DFT results

## WMoSr2O8 [No. 119]
MACE-MPA-0 (machine-learned potential) results
average volume per atom: 17.6 Å^3/atom

## RuMnBaP2 [No. 119]
DFT (PBEsol) results
average volume per atom: 18.7 Å^3/atom

## Sn2Sc3Zr3 [No. 69]
DFT (PBEsol) results
average volume per atom: 21.5 Å^3/atom

## Ta4AgAu [P1]
DFT (r2SCAN) results
average volume per atom: 17.8 Å^3/atom